DFT results

Si hopping along O-Si⁴⁺-NH(for O) at a Si(001)/SiO2 interface, model A (around 19: Si-O-Si 144° and 155°) by HSE06 (VASP, on relaxed structures) -> reaction energy of the hop 0.830 eV
Si jump along O-Si⁴⁺-O around site 19 (Si-O-Si bond angles of 144° and 155°) in Si(001)/SiO2 interface model A strained by +0.7% by PET-MAD (a learned potential) -> reaction energy of the hop 1.00 eV
O hopping along O-Si⁴⁺-O in amorphous SiO2, model E (around 32: Si-O-Si 120° and 133°) by HSE06 (VASP, on relaxed structures, cutoff ev: 600, fock grid: Normal, force limit: 0.015) -> reaction energy of the hop 0.480 eV
Ge jump along Si(1+)-Si(1+)-O at the SiO2/Si(110) interface (model D, entry 15: 2.33 Å Si-Si bond, 128° Si-O-Si angle) by HSE06 (CP2K, on a learned potential's structure, auxiliary basis: admm-tz2p) -> reaction energy of the hop 0.870 eV
B hopping along Si⁰-Si¹⁺-O at a thick rough Si(001)/SiO2 interface, model C (entry 45: Si-Si 2.35 Å, Si-O-Si 143°) by PET-MAD (a learned potential) -> reaction energy of the hop -1.87 eV